Calculated properties

Fm3̄m NbN (100)/P4mm BaTiO₃ (100) by r2SCAN+rVV10 with HSE06 band edges (remark: this method failed a lab check: a barrier's change between two metals on one substrate) → electron barrier 0.05 eV, hole barrier 3.23 eV